Calculated properties

borophosphosilicate glass (Si28B6P4O75, B:P:Si = 3:2:14), reaction P-O + H2S → P-SH + H-O of one molecule with one P-O bond, one typical scissile bond of 1.59 Å, first coordination shell of the attacked P: 4 O, of the leaving O: 1 P and 1 Si subtending 129° | r2SCAN+rVV10 (remark: this method missed its lab check on reaction energies; the glass is a bond-switching model) | free energy change of the reaction at 25 °C with every gaseous species at 1 bar 1.20 eV | free energy change of the reaction at 400 °C with every gaseous species at 1 bar 1.79 eV | free energy change of the reaction at 900 °C with every gaseous species at 1 bar 2.52 eV
glassy LaAlO3, reaction La-O + H2 → La-H + H-O of one molecule with one La-O bond, for cleavage of one 2.22 Å bond chosen for its low final-state energy, with attack on La bound to 6 O and the leaving O bridging 3 La at 118° and 127° to the cleaved bond | r2SCAN+rVV10 (remark: this method missed its lab check on reaction energies; a learned potential made the glass; the search is unsure in glasses with a metal; the attacked bond doesn't fully break) | free energy change of the reaction at 25 °C with every gaseous species at 1 bar 0.29 eV | free energy change of the reaction at 400 °C with every gaseous species at 1 bar 0.79 eV | free energy change of the reaction at 900 °C with every gaseous species at 1 bar 1.46 eV
hydrogenated amorphous silicon, with 10% H (modelled as H12Si108), reaction Si-H + H2S → Si-SH + H2 of one molecule with one Si-H bond, at one 1.49 Å bond picked as typical, with the attacked Si bonded to 1 H and 3 Si, and the leaving H to 1 Si | r2SCAN+rVV10 (remark: this method missed its lab check on reaction energies; a learned potential made the glass; some cells of the glass have a lower form) | ΔG_rxn (25 °C, gas-phase byproduct, each gas at 1 bar) 0.45 eV | ΔG_rxn (400 °C, gas-phase byproduct, each gas at 1 bar) 0.60 eV | ΔG_rxn (900 °C, gas-phase byproduct, each gas at 1 bar) 0.75 eV
glassy La2Si2O7, reaction La-O + CH3OH → La-OCH3 + H-O of one molecule with one La-O bond, one representative bond of length 2.51 Å between the attacked La (bound to 7 O) and the departing O (bound to 1 Si and 2 La, at 97° and 136° to the bond) | r2SCAN+rVV10 (remark: this method missed its lab check on reaction energies; a learned potential made the glass; other bonds change too; the search is unsure in glasses with a metal; the molecule falls apart with no barrier) | free energy change of the reaction at 25 °C with every gaseous species at 1 bar 1.77 eV | free energy change of the reaction at 400 °C with every gaseous species at 1 bar 2.54 eV | free energy change of the reaction at 900 °C with every gaseous species at 1 bar 3.52 eV
amorphous As2Se3, reaction As-As + HF → As-F + H-As of one molecule with one As-As bond, at one 2.52 Å bond picked as typical, with the attacked As bonded to 2 Se and 1 As, and the leaving As to 2 Se and 1 As at angles of 93° and 106° to the bond | r2SCAN+rVV10 (remark: this method missed its lab check on reaction energies; a learned potential made the glass) | free energy change of the reaction at 25 °C with every gaseous species at 1 bar 0.94 eV | free energy change of the reaction at 400 °C with every gaseous species at 1 bar 1.46 eV | free energy change of the reaction at 900 °C with every gaseous species at 1 bar 2.12 eV
amorphous Zn2SiO4, reaction Zn-O + HCl → Zn-Cl + H-O of one molecule with one Zn-O bond, at one 1.87 Å bond picked as typical, with the attacked Zn bonded to 4 O, and the leaving O to 1 Si and 2 Zn at angles of 111° and 127° to the bond | r2SCAN+rVV10 (remark: this method missed its lab check on reaction energies; a learned potential made the glass; other bonds change too; the search is unsure in glasses with a metal; the molecule falls apart with no barrier; the attacked bond doesn't fully break; includes a lasting rearrangement of the glass) | free energy change of the reaction at 25 °C with every gaseous species at 1 bar 0.48 eV | free energy change of the reaction at 400 °C with every gaseous species at 1 bar 1.09 eV | free energy change of the reaction at 900 °C with every gaseous species at 1 bar 1.87 eV
glassy Al2SiO5, reaction Al-O + NH3 → Al-NH2 + H-O of one molecule with one Al-O bond, for one representative 1.8 Å Al–O bond, attacked Al coordinated by 4 O, leaving O by 3 Al, at 123° and 127° to the breaking bond | r2SCAN+rVV10 (remark: this method missed its lab check on reaction energies; a learned potential made the glass; other bonds change too; the search is unsure in glasses with a metal; the attacked bond doesn't fully break) | free energy change of the reaction at 25 °C with every gaseous species at 1 bar 2.94 eV | free energy change of the reaction at 400 °C with every gaseous species at 1 bar 3.64 eV | free energy change of the reaction at 900 °C with every gaseous species at 1 bar 4.54 eV